DFT results

## S2 W1, nanosheet, in-plane uniaxial ε = +1%, ⊥ shortest lattice translation
PBEsol results
remark: without LO-TO splitting
highest zone-center phonon: 436 cm⁻¹